Calculated properties

O at an interstitial site in low-density amorphous InGaZnO$_4$, ρ = 5.53 g cm⁻³, E$_F$ − E$_{CBM}$ = 0, Δμ = 0 with respect to ½O$_2$ / HISS (remark: a learned potential made the glass; not checked against measurements, and a related check on crystals missed) / standard deviation over sites of the formation energy (charge 0): 0.28 eV / standard deviation over sites of the formation energy (charge -2): 0.49 eV
interstitial F in non-crystalline In-Zn oxide of metal ratio In:Zn = 5:1, E$_F$ − E$_{CBM}$ = 0, Δμ = 0 with respect to ½F$_2$ / DD-PBE0 (remark: a learned potential made the glass; not checked against measurements) / standard deviation over sites of the formation energy (charge -1): 0.28 eV
H-occupied O vacancy in amorphous In-Zn oxide with In:Zn = 2:1, E$_F$ = E$_C$, with ½O$_2$ and ½H$_2$ as reference states / DD-PBE0 (remark: a learned potential made the glass; not checked against measurements) / standard deviation over sites of the formation energy (charge +1): 0.26 eV
interstitial F in non-crystalline In-Zn oxide of metal ratio In:Zn = 1:5, E$_F$ − E$_{CBM}$ = 0, Δμ = 0 with respect to ½F$_2$ / HSE06 (remark: a learned potential made the glass; not checked against measurements) / standard deviation over sites of the formation energy (charge -1): 0.36 eV
H-occupied O vacancy in amorphous In-Ga oxide with In:Ga = 1:2, E$_F$ = E$_C$, with ½O$_2$ and ½H$_2$ as reference states / HISS (remark: a learned potential made the glass; not checked against measurements) / standard deviation over sites of the formation energy (charge +1): 0.39 eV
F_O defect in a-In-Ga-Zn-O with a cation ratio of In:Ga:Zn = 2:1:3, E$_F$ = E$_C$, with ½F$_2$ and ½O$_2$ as reference states / HSE06 (remark: a learned potential made the glass; not checked against measurements; some of its traps are shallow in r2SCAN, and may ionise in a larger cell) / standard deviation over sites of the formation energy (charge -1): 0.43 eV
an O vacancy holding one H in amorphous In-Ga-Zn oxide (In:Ga:Zn = 3:1:2), Fermi level at the conduction band minimum, against ½O2 and ½H2 / DD-PBE0 (remark: a learned potential made the glass; not checked against measurements) / standard deviation over sites of the formation energy (charge +1): 0.26 eV
a-In$_2$O$_3$ with interstitial O, E$_F$ − E$_{CBM}$ = 0, Δμ = 0 with respect to ½O$_2$ / HSE06 (relaxed in HSE06) (remark: a learned potential made the glass; not checked against measurements, and a related check on crystals missed) / standard deviation over sites of the formation energy (charge 0): 0.25 eV / standard deviation over sites of the formation energy (charge -1): 0.34 eV / standard deviation over sites of the formation energy (charge -2): 0.49 eV